DFT results

Rh3NiGa2 (11-20) surface (P-3m1), 8.4 Å slab / DFT-r2SCAN / net spin moment 0.31 Bohr magnetons per atom
MnAg3S4 (I-42m), (100) surface, 11.2 Å film / DFT (LDA) / net spin moment 0.25 Bohr magnetons per atom
Co3PdNi2 (P4/mmm) / DFT-PBEsol / net spin moment 1.13 Bohr magnetons per atom
Cr2Ag2SbS6 (010) surface (C2/m), 10.7 Å slab / DFT (LDA) / net spin moment 0.45 Bohr magnetons per atom
ZrFe4Si2 (P42/mnm) / rVV10 / net spin moment 0.42 Bohr magnetons per atom
CoV, slab model of the (110) surface, approximately 10 Å thick, with Cu on the outermost Co sites / DFT-r2SCAN (remark: doubtful) / net spin moment 0.98 Bohr magnetons per atom
Co2Cu5 (100) surface (C2/m), 4.1 Å slab / optPBE-vdW / net spin moment 0.49 Bohr magnetons per atom
Mn2Pt5Zn (100) surface (Pbam), 13.6 Å slab / DFT-r2SCAN / net spin moment 1.16 Bohr magnetons per atom
Sc2CrF8 (110) surface (C2/m), 15.3 Å slab / DFT-HSE06 / net spin moment 0.36 Bohr magnetons per atom
ScMnSi, slab model of the (100) surface, thickness: approx. 8 Å, indexing: ordered cell / DFT-PBEsol / net spin moment 0.68 Bohr magnetons per atom
Fe3Si (0001) surface (P63/mmc), 6.1 Å slab / r2SCAN+SOC / net spin moment 1.76 Bohr magnetons per atom
Fe4Ni5 (010) surface (Immm), 8.8 Å slab / DFT-r2SCAN (remark: doubtful: a label or description may not fit the structure that was computed) / net spin moment 1.74 Bohr magnetons per atom